Computed values

Calculations on the reaction O-H* + TaCl5 → O-TaCl4* + HCl (first ligand exchange) on hydroxylated monoclinic ZrO2(-111), with 4.5 bridging OH per nm² (1.33 nm² cell) with RPBE//r2SCAN+rVV10 (remark: not checked against measurements) yield an energy change on going from the separated reactants to the separated products of -0.89 eV and a reaction energy from separated reactants to separated products, best site found of -0.82 eV.